{"formula": "thermal AB-cycle ALD of NbSi₂ (A = NbCl₅, B = SiH₃N(CH₃)₂) on Si-terminated NbSi₂(101̄2)", "case": "doses: 10 Pa for 2 s then 100 Pa for 10 s, with 5 s purges", "xc": "a mean-field microkinetic model on r2SCAN+rVV10//rev-vdW-DF2 (worse than guessing on published processes)", "remark": "this model missed its lab check; some by-products' volatility is assumed; saturation is unsure, as dense layers rebuild the surface; etching, with solid C favoured; that may be false, as this functional puts deposition too far uphill; the amount may depend on the film's assumed reach", "net Nb growth per cycle (300 °C) [atoms/nm²]": -5.0, "net Si growth per cycle (300 °C) [atoms/nm²]": -10, "net Nb growth per cycle (400 °C) [atoms/nm²]": -5.0, "net Si growth per cycle (400 °C) [atoms/nm²]": -10}